Calculated properties

According to r2SCAN, monoclinic RhPt₂Cu₈ (C2/m) has a mean Bader atomic volume of rhodium of 15.7 Å3, a mean Bader atomic volume of platinum of 17.1 Å3 and a mean Bader atomic volume of copper of 10.9 Å3.

According to r2SCAN, orthorhombic Sc₁₁Ir₄Sn₉ (Cmmm) has a mean Bader atomic volume of scandium of 12.0 Å3, a mean Bader atomic volume of iridium of 26.2 Å3 and a mean Bader atomic volume of tin of 29.1 Å3.

At the r2SCAN level, tetragonal TiNi₁₅Zn₄ (P4/mmm) shows a mean Bader atomic volume of titanium of 8.7 Å3, a mean Bader atomic volume of nickel of 11.4 Å3 and a mean Bader atomic volume of zinc of 10.4 Å3.

According to r2SCAN, tetragonal CuAlTeO₆ (P4₂nm) has a mean Bader atomic volume of copper of 7.5 Å3, a mean Bader atomic volume of aluminum of 3.2 Å3, a mean Bader atomic volume of tellurium of 8.4 Å3 and a mean Bader atomic volume of oxygen of 11.7 Å3.

At the r2SCAN level, orthorhombic Ca₇CrN₆ (Pbcn) shows a mean Bader atomic volume of calcium of 13.3 Å3, a mean Bader atomic volume of chromium of 8.5 Å3 and a mean Bader atomic volume of nitrogen of 19.4 Å3.

According to r²SCAN+rVV10, monoclinic Pb₆PoSe₅ (C2/m) has a mean Bader atomic volume of lead of 26.3 Å3, a mean Bader atomic volume of polonium of 40.6 Å3 and a mean Bader atomic volume of selenium of 32.7 Å3.

At the r²SCAN+rVV10 level, triclinic C₁₃H₁₀CrO₅ (P1̄) shows a mean Bader atomic volume of chromium of 9.0 Å3, a mean Bader atomic volume of hydrogen of 5.9 Å3, a mean Bader atomic volume of carbon of 9.7 Å3 and a mean Bader atomic volume of oxygen of 18.4 Å3.

At the r2SCAN level, rhombohedral Co₂PdSn₄ (R3̄m) shows a mean Bader atomic volume of cobalt of 14.4 Å3, a mean Bader atomic volume of palladium of 20.1 Å3 and a mean Bader atomic volume of tin of 20.7 Å3.